Calculated properties

## Co2Cu2Ni [P1]
r2SCAN results
volume: 11.1 A^3/atom

## Y3PdZn2 [P4/mmm], +2.4% uniaxial strain along [001], other dimensions held
r2SCAN results
DOS near E_F (about ±0.2 eV): 0.651 states/eV per atom
ΔE vs. the undeformed cell: 4.001 meV atom⁻¹
stress along the uniaxial loading direction (positive for tension): 2.522 GPa

## FeNi2B [Pnma]
r2SCAN results
remark: doubtful: it includes the strain energy of another functional's geometry
E_f: -0.20 eV/atom

## VW8 [I4/mmm]
r2SCAN results
E_f: -0.05 eV/atom

## In2Zn2O5 [P-3m1]
r2SCAN+rVV10 results
lattice parameter along the a axis: 3.223 angstrom
unit-cell parameter c: 11.77 angstrom
crystal density: 6.904 g/cm^3
mean NN distance: 2.125 angstrom

## W3Se3S2Te [Cm], +2.25% shear strain between [100] and [010]
r2SCAN+D3(BJ) results
calculated minimum vertical band gap: 1.226 eV

## 2H-tungsten(IV) selenide, shear strain of +1.12% between the [1-100] and [11-20] directions
mTASK results
calculated minimum vertical band gap: 1.697 eV
observed: unstrained WSe2 (2H, P63/mmc): smallest direct gap = 1.78 eV (single crystal, 117 K, A exciton series limit, n = 2 to 5, thickness above 200 nm, exciton absorption series)

## C5FeO5 [C2/c], under 1.5 GPa pressure
rVV10 results
average electron effective mass: 4.41 m_0